Compound & System & Functional & Remark & Result \\
\hline
OH-terminated α-cristobalite SiO$_{2}$(101) with 4.9 single Si-OH groups per nm² & band of the C-H stretch of CH3 bonded to C (mixed with the antisymmetric C-H stretch of CH2 bonded to C and Zn; one mode per cell) at the reacting site after the step Hf-O-H* + ZnEt2 → Hf-O-ZnEt* + C2H6 (earlier: HfCl4 binds at O-H and loses Cl as HCl, then H2O replaces the grafted group's Cl with OH, releasing HCl (three times)), 1.6 nm² cell & r²SCAN+rVV10 & such values missed their lab check in r2SCAN+rVV10; the product may have lower forms & ω$_{harm}$ 3057 cm⁻¹; Morse-corrected vibrational frequency 2923 cm⁻¹; harmonic wavenumber with deuterium substituted for hydrogen 2262 cm⁻¹ \\
monolayer MoS2 on a polar monolayer of CuInP2S6 & 2×2 on 1×1 cells, the polar layer strained to fit, the polar layer's dipole away from MoS2, which lies on its side without the Cu & optB86b-vdW & not checked against measurements; this method probably binds layers somewhat too strongly & interlayer binding energy per unit area 19.44 meV/Å² \\
non-crystalline In-Ga oxide of metal composition In:Ga = 1:5 & Ga atom (bonded to 5 O; to 4 O without the defect; 3.91 Å from the defect) at interstitial H (charge -1; as a hydroxyl; nearest metals Ga at 2.5 Å, In at 2.7 Å, Ga at 2.7 Å, Ga at 2.9 Å and Ga at 2.9 Å) & r²SCAN & such values missed their lab check; a learned potential made the glass; metals trap two of the electrons, and in HSE06 such forms are almost never as stable as charge +1; the sign means little, as η is near 1 & quadrupole interaction constant C_Q of the ⁷¹Ga nucleus -17.9 MHz; electric field gradient asymmetry parameter 0.97 \\
non-defective Al-O bond near the SiO$_{2}$-on-Al$_{0.25}$Ga$_{0.75}$N interface (polar faces) & 0.1 Å into the amorphous SiO2 from interface 1, the metal face, (0001), of Al0.25Ga0.75N against SiO2, total charge 0, reaction: Al-O + H2O → Al-OH + H-O & r²SCAN & one path at one site in one model; may include a change elsewhere in the stack; not checked against measurements & E$_{IS}$ relative to neutral site + H$_{2}$O(g) -2.30 eV; transition-state energy relative to the isolated neutral site and gas-phase H$_{2}$O 0.09 eV; energy of the reaction-path end point relative to the neutral site and H$_{2}$O at infinite separation -0.06 eV \\